Q: What does r2SCAN give for Ti substituting for Si at the Σ5 (310)[001] symmetric tilt grain boundary in fluorite NiSi2 (most stable site, one solute atom per 0.92 nm²)?
A: The shortest Ti-Si distance from the solute is 2.44 Å, the shortest Ti-Ni distance from the solute is 2.64 Å, the Bader partial charge of the Ti impurity atom is 1.30 e and the Voronoi cell volume of the Ti solute is 13.1 Å3.